Task: estimate the HSE06 result for AgAuTi4 (No. 123).
Answer: average volume per atom 17.0 Å^3/atom